DFT results

r2SCAN gives tetragonal InIr₂Zr (space group I4/mmm) a density of electronic states at εF of 0.23 per eV per atom.
r2SCAN gives cubic CuFeTi₂ (space group Fm3̄m) a density of electronic states at εF of 0.70 per eV per atom.
r2SCAN predicts that tetragonal In₈IrSr₂ (space group P4/mmm) has a density of electronic states at εF of 0.40 per eV per atom.
r2SCAN predicts that monoclinic Cr₂IrV₈ (space group C2/m) has a density of electronic states at εF of 0.85 per eV per atom.
r2SCAN gives B2 MoW a density of electronic states at εF of 0.45 per eV per atom.
r2SCAN gives tetragonal CrFePt₂ (space group I4̄m2) a density of electronic states at εF of 0.66 per eV per atom.
r2SCAN gives NbGa (space group Cmcm) a density of electronic states at εF of 0.24 per eV per atom.
r2SCAN gives hexagonal BPt₂Tm (space group P6₂22) a density of electronic states at εF of 0.19 per eV per atom.
r2SCAN gives CaAu8Sn3 (space group R3m) a density of electronic states at εF of 0.28 per eV per atom.
r2SCAN gives cubic MgRhRuTa (space group F4̄3m) a density of electronic states at εF of 0.078 per eV per atom.
r2SCAN gives orthorhombic BCrV (space group Pnma) a density of electronic states at εF of 0.42 per eV per atom.
r2SCAN predicts that orthorhombic AlPtTi₂ (space group Immm) has a density of electronic states at εF of 0.65 per eV per atom.